When CuAg5Al2 (P4/mmm) is calculated with r2SCAN+rVV10, the density is 8.69 g/cm³, the energy above competing phases is 40 meV/atom, the cohesive energy is 3.49 eV/atom and the states at Fermi level is 0.24 per eV per atom.

We ran r²SCAN on LaBiNb2O8 (C2) and found that its density is 6.77 g/cm³, its energy above competing phases is 11 meV/atom and its cohesive energy is 6.34 eV/atom.

In experiments on RbCdF3 (perovskite (cubic), Pm-3m), the density is 4.971 g/cm³ (298 K, X-ray). We ran r²SCAN on tetragonal perovskite rubidium cadmium fluoride and found that its density is 4.95 g/cm³, its energy above competing phases is -14 meV/atom and its cohesive energy is 3.60 eV/atom.

When LiCdBi (F-43m) is calculated with r²SCAN, the density is 6.76 g/cm³, the energy above competing phases is -38 meV/atom, the cohesive energy is 1.99 eV/atom and the states at Fermi level is 0.00 per eV per atom.